Computed values

| Formula | System | Functional | Remark | Quadrupole coupling C_Q of ¹⁷O [MHz] |
|---|---|---|---|---|
| InGaZnO4 (amorphous, low density, 5.53 g/cm³) | O atom (bonded to 4 In; 3.21 Å from the defect) at an O vacancy holding two H (charge 0; as two H on metals; the missing O was bonded to 2 In, 1 Ga and 1 Zn; nearest metals Ga at 1.7 Å, Zn at 2.1 Å, In at 2.5 Å, In at 2.8 Å and Ga at 2.9 Å) | HSE06 on r2SCAN geometries | such values missed their lab check; a learned potential made the glass | 2.93 |